amorphous (La2O3)0.388(Al2O3)0.336(HfO2)0.276; r2SCAN+rVV10 (remark: a learned potential made the glass); harmonic vibrational heat capacity per unit mass at 100 K 0.167 J/g·K; harmonic vibrational heat capacity per unit mass at 150 K 0.245 J/g·K; harmonic vibrational heat capacity per unit mass at 200 K 0.305 J/g·K; harmonic vibrational heat capacity per unit mass at 250 K 0.350 J/g·K; harmonic vibrational heat capacity per unit mass at 300 K 0.383 J/g·K; harmonic vibrational heat capacity per unit mass at 400 K 0.427 J/g·K